Simulation summary

| crystal | space group | case | method | remark | result |
|---|---|---|---|---|---|
| Nb3Zn3N | Fd-3m | (111)-oriented surface | RPBE | - | energy of hydrogen adsorption with the revised Perdew–Burke–Ernzerhof (RPBE) functional -1.191 eV |
| Fe2RhB2 | P4/mbm | (211) surface | RPBE | - | energy of hydrogen adsorption with the revised Perdew–Burke–Ernzerhof (RPBE) functional -0.30 eV; energy of sulfur adsorption with the revised Perdew–Burke–Ernzerhof (RPBE) functional -1.53 eV; hydrogen adsorption energy minus sulfur adsorption energy calculated with the RPBE functional 1.24 eV |
| HfNi2Si2 | I4/mmm | (103) surface | RPBE | - | energy of hydrogen adsorption with the revised Perdew–Burke–Ernzerhof (RPBE) functional -0.07 eV; energy of sulfur adsorption with the revised Perdew–Burke–Ernzerhof (RPBE) functional -2.00 eV; hydrogen adsorption energy minus sulfur adsorption energy calculated with the RPBE functional 1.93 eV |
| NbCo2B4 | Immm | (112)-oriented surface | RPBE | - | energy of hydrogen adsorption with the revised Perdew–Burke–Ernzerhof (RPBE) functional -0.37 eV; *OH adsorption energy ΔE from RPBE -0.61 eV; ΔE(*H) − ΔE(*OH) (GGA-RPBE) 0.24 eV |
| TbCuSb2 | P4/nmm | - | RPBE | −0.03 eV on another face | energy of hydrogen adsorption with the revised Perdew–Burke–Ernzerhof (RPBE) functional -0.42 eV |
| PuPd8 | I4/mmm | (301)-oriented surface | RPBE | - | energy of hydrogen adsorption with the revised Perdew–Burke–Ernzerhof (RPBE) functional -0.45 eV; energy of sulfur adsorption with the revised Perdew–Burke–Ernzerhof (RPBE) functional -1.298 eV; hydrogen adsorption energy minus sulfur adsorption energy calculated with the RPBE functional 0.85 eV |
| CaCu5-type YCu5 | - | (10-10)-oriented surface | RPBE | - | energy of hydrogen adsorption with the revised Perdew–Burke–Ernzerhof (RPBE) functional -0.619 eV; *CO adsorption energy ΔE from RPBE -1.26 eV; ΔE(*H) − ΔE(*CO) (GGA-RPBE) 0.64 eV |
| Hf3GeN2 | P6_3/mmc | (10-10)-oriented surface | RPBE | - | energy of hydrogen adsorption with the revised Perdew–Burke–Ernzerhof (RPBE) functional -0.30 eV; energy of nitrogen adsorption with the revised Perdew–Burke–Ernzerhof (RPBE) functional -0.84 eV; hydrogen adsorption energy minus nitrogen adsorption energy calculated with the RPBE functional 0.542 eV |